| compound | system | functional | remark | result |
|---|---|---|---|---|
| amorphous SiO2 with 4.1 OH groups/nm² | C atom (in C8H25N4Sn; bonded to 3 H and N; one of 8 alike) of reacted Sn(NMe2)4 (turned into C8H25N4Sn (with H from the slab, on O)), coverage 0.69 per nm² | PBEsol ΔSCF on r2SCAN+rVV10 geometries | not checked against measurements; one small patch, and a learned potential made the glass; the surface is metastable, as it has a lower form; other products may be lower | C 1s CLS w.r.t. C coordinated to 3 H and 1 N in a free Sn(NMe2)4 molecule 0.23 eV |
| reaction TiCpCl3* + H* → TiCl3* + CpH* on N/Ti-terminated TiN(100) | - | RPBE//rev-vdW-DF2 | the saddle is only one stage's, and another may be higher; a lower minimum lies just before the saddle; DFT didn't follow the whole path | energy barrier measured from the isolated adsorbed reactants 0.71 eV |
| cyclo-C(CHCH3)CHCHCHCH/NiAl(110) (Al/Ni termination) | - | RPBE//rev-vdW-DF2 | the same calculation in rev-vdW-DF2 missed its lab check | adsorption energy, with more negative values meaning stronger binding 0.28 eV; formation energy relative to CH4(g) and H2(g) 9.32 eV |
| amorphous In-Ga mixed oxide with a molar In-to-Ga ratio of 1:1 | O atom (bonded to 3 In and 1 Ga; to 2 In and 2 Ga without the defect; 2.51 Å from the defect) at interstitial H (charge -1; as H on metal; nearest metals Ga at 1.7 Å, Ga at 2.2 Å, In at 2.3 Å, In at 2.9 Å and Ga at 3.1 Å) | r2SCAN meta-GGA | such values missed their lab check; a learned potential made the glass; usually not the lowest form at this charge; includes a lasting rearrangement of the glass | ¹⁷O quadrupole coupling C_Q (eQV_zz/h) 2.48 MHz; asymmetry parameter of the nuclear quadrupole interaction 0.34 |
| gas-phase reaction Ru(C2H5)Cp(CO) + Si(OH)(OSiH3)3 → RuH(OSi(OSiH3)3)(C2H5)Cp(CO) | second reactant: a molecular model of a lone silanol; surface modeled: silica | transition-state theory with Eckart tunneling on r2SCAN-D4//ωB97X-D3(BJ) | not checked against measurements | log10 k_HPL at 100 °C (k in cm³/molecule/s) -23.5; log10 k_HPL at 200 °C (k in cm³/molecule/s) -22.3; log10 k_HPL at 300 °C (k in cm³/molecule/s) -21.5; log10 k_HPL at 400 °C (k in cm³/molecule/s) -20.9 |
| bare copper(111) | reaction Ru(EtCp)2 → Ru(EtCp)* + EtCp* (Ru(EtCp)2 = bis(ethylcyclopentadienyl)ruthenium) at a full inhibitor layer of butanethiol (bound by BuSH → C4H9S* + ½ H2; 6.1 per nm²), 1.48 nm² cell | r2SCAN+rVV10 | not checked against measurements; a surface atom is drawn up, over an unknown barrier; from a constrained structure, not a true saddle; its electronic state is in doubt | E_TS relative to the separated reactants 4.56 eV; activation barrier from the adsorbed state 5.01 eV; ΔE_TS, inhibited minus uninhibited surface, each at its best site 4.69 eV |
| rhombohedral AlF3 | H_i | r2SCAN meta-GGA | - | Q_Bader(H), q = +1 0.74 e; Q_Bader(H), q = 0 0.03 e; Q_Bader(H), q = -1 -0.76 e |
| Co_3 adsorbed on pristine β-Mo2N(001) | lowest form found, unreacted with the surface | r2SCAN+rVV10 | this method missed its lab check; rests on an intact structure that is metastable against reacting with the surface; the slab's magnetism may be an artefact; its magnetic state differs between methods; the reference is hcp Co, though this method puts fcc lower | per-atom energy with the bulk metal as zero 0.90 eV |
| single gas-phase pair of neutral Se and Kr atoms | lowest electronic state found, relative to the separate atoms | scalar-relativistic ωB97M-V | not checked against measurements | energy relative to the separated atoms at R = 2.2 Å 1.498 eV; energy relative to the separated atoms at R = 2.4 Å 1.052 eV; energy relative to the separated atoms at R = 2.6 Å 0.750 eV; energy relative to the separated atoms at R = 2.8 Å 0.353 eV; energy relative to the separated atoms at R = 3 Å 0.149 eV; energy relative to the separated atoms at R = 3.25 Å 0.033 eV |
| complex formation step CH4N2O + [Ru(H2O)6]³⁺ ⇌ [Ru(CH4N2O)(H2O)5]³⁺ + H2O in aqueous medium | ligand, in any protonation state: urea | PBE0-D3(BJ)/SMD//B3LYP-D4 with 12 explicit outer waters | the same calculation in ωB97M-V/SMD missed its lab check; the method's mean absolute error on like measurements is 2.2 log units | log10 of the complex formation constant at 25 °C 0.6 |
| gas-phase ion-pair formation e⁻ + SnMe2(vinyl) → SnMe(vinyl)⁺ + CH3⁻ + e⁻ | - | ωB97M-V//ωB97X-D3(BJ) | not checked against measurements | thermochemical threshold at 0 K 9.24 eV |
| Ru(chd)(CO)3 adsorbed on Ru/Si-terminated CsCl-type RuSi(110) | chd: 1,3-cyclohexadiene | RPBE//rev-vdW-DF2 | the same calculation in rev-vdW-DF2 missed its lab check | adsorption energy, with more negative values meaning stronger binding 0.35 eV; formation energy referenced to solid Ru and gas-phase CH4, H2O and H2 13.34 eV |